First-principles data

Calculations on the (10$\bar{1}$0) face of Zr$_3$Au$_3$Cu$_2$ (P$\bar{6}$2m, no. 189) (17.8 Å thick film) with SOGGA (remark: doubtful: it includes the strain energy of another functional's geometry) yield a surface formation energy of 1.91 J m-2.
With hybrid DFT (HSE06), we obtain for the (100) face of LaSnO (P4/nmm, no. 129) (4.0 Å thick film) (remark: doubtful: it includes the strain energy of another functional's geometry) a surface formation energy of 0.68 J m-2.
Calculations on the (100) surface of Pd5Cu2Sb (I4/mmm) (8.1 Å film) with DFT (r2SCAN) yield a surface formation energy of 1.47 J m-2.
Calculations on the (11$\bar{2}$0) face of Ag$_2$CuAl$_2$ (R3m, no. 160) (4.3 Å thick film) with DFT-PBEsol yield a surface formation energy of 1.26 J m-2.
Calculations on the (001) surface of perovskite SrIrO3 (Pnma) (8.3 Å film) with DFT (LDA) (remark: doubtful: it includes the strain energy of another functional's geometry) yield a surface formation energy of 1.77 J m-2.
Calculations on the (10$\bar{1}$0) face of ScCu$_3$Ga$_2$ (P6$_3$/mmc, no. 194) (3.6 Å thick film) with DFT-PBEsol yield a surface formation energy of 1.57 J m-2.
With DFT (r2SCAN), we obtain for the (110) face of MgRuRhSi (F$\bar{4}$3m, no. 216) (8.4 Å thick film) a surface formation energy of 1.93 J m-2.
Calculations on the (11$\bar{2}$0) face of NaLiBe$_2$As$_2$ (P$\bar{3}$m1, no. 164) (7.6 Å thick film) with PET-OMAD-S+D3(BJ) (machine-learned potential) yield a surface formation energy of 0.92 J m-2.
Calculations on the (001) face of In$_2$SnO$_5$ (Cmcm, no. 63) (10.5 Å thick film) with MACE-MPA-0+D3(BJ) (machine-learned potential) yield a surface formation energy of 1.23 J m-2.
Calculations on the (100) face of CoNi$_2$Au$_3$Sn$_6$ (C2/m, no. 12) (12.7 Å thick film) with DFT (r2SCAN) yield a surface formation energy of 1.16 J m-2.
Calculations on the (10$\bar{1}$0) face of VFeSb (P6$_3$/mmc, no. 194) (11.3 Å thick film) with DFT-PBEsol (remark: doubtful) yield a surface formation energy of 1.26 J m-2.
Calculations on the (100) surface of W2Mo8Cr (C2/m) (15.3 Å film) with DFT (r2SCAN) yield a surface formation energy of 3.70 J m-2.
Calculations on the (010) surface of Y4AlCl5 (C2/m, No. 12) (t_film = 3.7 Å) with PET-MAD-S 1.6 (machine-learned potential) yield a surface formation energy of 0.67 J m-2.
With SevenNet-0 (machine-learned potential), we obtain for the (100) face of Ir$_5$Pt (Cmmm, no. 65) (7.7 Å thick film) a surface formation energy of 2.41 J m-2.
Calculations on the (010) face of Rb$_2$Pd$_3$S$_4$ (Fddd, no. 70) (8.0 Å thick film) with hybrid DFT (HSE06) (remark: doubtful: it includes the strain energy of another functional's geometry) yield a surface formation energy of 0.92 J m-2.
With MS-B86bl, we obtain for the (100) surface of Sc2Ru3In (Cmmm) (8.8 Å film) (remark: doubtful: it includes the strain energy of another functional's geometry) a surface formation energy of 1.95 J m-2.